Computed values

TeZr (space group P4/nmm, No. 129), sheet, 3 monolayers by PET-MAD-S 1.6+D3(BJ) (machine-learned potential) => cleaving energy 0.53 J m-2
MoTa5 (space group P4/mmm, No. 123), neutral missing Ta atom (site 1 of 3), supercell size: 24 atoms, chemical potential limit: Mo-rich by DFT (PBEsol) => formation energy E_f 3.19 eV
K3OBr (space group P4/mbm), (100) surface, 7.3 Å film by DFT (PBEsol) => E_surf 0.24 J m-2
AgPd2Sb (space group Fm-3m, No. 225), (110) facet, 11.4 Å thick layer by DFT-LDA => electron work function 5.01 eV
O3W (space group P2_1/m, No. 11) by DD-RSH-CAM => computed E_gap 2.52 eV; vs measured: O3W (P21/c): band gap = 2.75 eV
PtGeTe (space group Pca21), (010) surface, 18.9 Å film by r2SCAN meta-GGA => nearest-neighbor distance averaged over all atoms 2.550 Å, geometric slab thickness excluding atomic radii 17.40 Å, min. internuclear distance 2.467 Å
AsIMg4Se2 (space group I-4, No. 82) by PET-OMat-S (machine-learned potential) => VRH shear modulus G 14.49 GPa, isotropic Young's modulus in the Voigt–Reuss–Hill (VRH) scheme 38.40 GPa, second-order elastic constant C11 48.55 GPa, second-order elastic constant C12 32.86 GPa, second-order elastic constant C13 28.81 GPa, second-order elastic constant C33 50.25 GPa
RuSiTi (space group Pnma, No. 62), (100) facet, 6.0 Å thick layer by DFT (PBEsol) => E_surf 2.74 J m-2
Co2Fe3NiPt4 (space group Pmm2, No. 25) by DFT (PBEsol) => isotropic aggregate V_P 5.089 km/s, polycrystalline transverse sound velocity 2.726 km/s, θ_D^el 387.8 K
Hf3S2Se6Ti (space group C2, No. 5), sheet, 1L by HSEsol => electron affinity (EA) 5.20 eV
Y3ScIn4 (space group P4/mmm), (110) surface, 10.3 Å film by HSE12s => electron work function 3.64 eV
Mg4Rh5Zn (space group P4/mmm), (110) surface, 6.5 Å film by DFT (PBEsol) => electron work function 4.48 eV